Task: estimate the DFT (PBEsol) result for Co3GaAl2 (I4/mmm) (I4/mmm order with 67% unlike pairs).
Answer: V/N 11 Å³ per atom

Q: What does DFT (PBEsol) give for Rb<sub>2</sub>PdF<sub>3</sub>Cl (Amm2, No. 38)?
A: The V/N is 22 Å³ per atom.